## Sn₂RuLa₄ [C2/m]
r2SCAN results
second-order elastic constant C46: -6.0 GPa

## AlCo₇ [Fm3̄m]
r2SCAN results
Al magnetic moment: -0.08 μ_B